1. trigonal lutetium fluoride (No. 164), (11-20) surface plane, 5.8 Å thick film: HSE06@PBE theoretical minimum direct band gap 9.165 eV
2. orthorhombic palladium monosilicide: DFT (PBEsol) DOS within ~0.4 eV of EF 0.285 states/eV per atom
3. tetragonal Ba4F4ICl3 (No. 107): SevenNet-l3i5 (machine-learned potential) bulk modulus K 30 GPa
4. monoclinic antimony tribromide (No. 12): PBE+D3(BJ) average layer-to-layer distance 6.422 Å